Calculated properties

[GW (G0W0@PBE)] AlBN2 in R3m, biaxially strained by +1% in the (0001) plane: theoretical smallest direct gap = 5.535 eV
[HSE06@PBE] Na3AgH4O4 in Cm, under uniaxial strain of -0.75% in the [010] direction: theoretical smallest direct gap = 3.000 eV